Calculated properties

an O vacancy in amorphous In-Ga-Zn oxide (In:Ga:Zn = 3:1:1), mean over 3 sites with 2 In + 1 Zn around the O site, Fermi level at the conduction band minimum, against ½O2 | DFT-HSE06 (remark: a learned potential made the glass; not checked against measurements; some of its traps are shallow in r2SCAN, and may ionise in a larger cell) | E_form, charge state 0 3.01 eV
InGaZnO4 in a low-density amorphous state at 5.24 g/cm³, Zn atom (with a share of the trapped electrons; neighbours O at 1.95 and 2.27 Å; H at 1.75 Å; nearest metal Ga at 2.32 Å; 1.75 Å from the defect) at an O vacancy holding one H (charge -1; as H on metal; the missing O was bonded to 1 In and 2 Zn; nearest metals Zn at 1.9 Å, In at 2.4 Å, Zn at 2.8 Å, Ga at 3.2 Å and Ga at 3.4 Å) | DFT-r2SCAN (remark: a learned potential made the glass; metals trap two of the electrons, and in HSE06 such forms are almost never as stable as charge +1) | defect-induced increase in the s-electron population of the atom's sphere 0.13
hydroxylated α-cristobalite SiO2(101) (4.9 OH/nm², single silanols), etch step (*NH)(*O)2SiF + HF(g) + H2O(g) → (*NH)(*O)SiF2 + *OH + H2O(g) (HF breaking the Si-O back bond, with H2O as the proton's relay; NH in place of one of the site's O neighbours), supercell cross-section 1.63 nm² | transition-state theory on HSE06-D3(BJ)//r²SCAN+rVV10 with a ωB97M-V cluster correction (remark: r2SCAN+rVV10 missed its lab check on barriers; the products lie above the transition state) | log₁₀[k(25 °C)/s⁻¹] for reaction from the adsorbed complex -8.4 | log₁₀[k(250 °C)/s⁻¹] for reaction from the adsorbed complex 0.1 | log₁₀[k(600 °C)/s⁻¹] for reaction from the adsorbed complex 4.7
first transition state in the aqueous cleavage of the Si-H bond of Si(SiH3)(PH2)(OH)-H (a cluster model of silicon with phosphorus) by water, 3 further explicit waters, in pure water, associative path; at this point: Si-O forms and 2 H transfers | ωB97M-V/SMD//B3LYP-D4 | Si-H WBO (bond to leaving group) 0.86 | IAO-derived charge of the silicon center 1.00 e | IAO charge on the leaving H -0.20 e | Wiberg bond order of the Si–O bond being formed 0.48
orthorhombic Al2Ti in No. 65, Ti_Al, Al 2b site, a < b | PBEsol + dilute-defect thermodynamics (remark: not checked against measurements; it's magnetic in only some functionals) | effective E_f of the defect in stoichiometric material at low T 1.10 eV
cubic Lu3SnC in No. 221, structure optimized with r2SCAN | DFT-PBEsol | resistivity–mean free path product, constant-λ approximation 20.6 ×10⁻¹⁶ Ω m²
O vacancy with an extra NH near the interface between amorphous InGaZnO4 and its amorphous SiO2 overlayer (structural model 2), d_int = 3.2 Å (in a-InGaZnO4, from interface #1) | DFT-HSE06 (remark: one site in one model; the passivant doesn't stay bonded at the defect) | total spin moment in charge state +2 0.00 μ_B
hydroxylated bixbyite In2O3(111) substrate with 3.4 × 10¹⁴ bridging OH groups/cm², N atom (in C9H24HfN3; bonded to 2 C and Hf, and to In of the surface) of the adsorbed product of the step O-H* + Hf(NEtMe)4 → O-Hf(NEtMe)3* + HNEtMe, surface concentration Γ = 0.56 nm⁻² | HSE06 ΔSCF on r²SCAN+rVV10 geometries (remark: its lab check passed, but had no case like this; the product may have lower forms) | N 1s XPS binding energy referred to the vacuum level of the surface before adsorption and calibrated to a single measured peak 401.98 eV